Compound & System & Functional & Remark & Core-level Hf 4f7/2 binding energy (from the vacuum level of the adsorbate-free surface, calibrated to one measured line) [eV] \\
\hline
HfO2(001) (monoclinic, clean surface) & surface Hf atom (bonded to 5 O, and to 2 O of the adsorbate; 0.9 Å below the adsorbate-free surface's top heavy atom; one of 2 alike) beside reacted O3 (split into O2 (on Hf) and O (on Hf and O)), at a coverage of 0.95/nm² & r2SCAN ΔSCF on r2SCAN+rVV10 geometries & its lab check passed, but had no case like this; the surface is metastable, as it has a lower form; its calibration, in a metal, may not carry over; other products may be lower; less sure for a transition metal in a compound & 22.18 \\